Calculated properties

a-InGaZnO4 (low density, 4.75 g/cc), O atom (neighbours Ga at 1.83 Å (which has 4 O), Zn at 2.03 Å (4 O), In at 2.17 Å (5 O)), defect-free quenched configuration #7; r2SCAN ΔSCF (remark: not checked against measurements; a learned potential made the glass); O 1s core-level binding energy shift relative to the O average in the defect-free film: 0.06 eV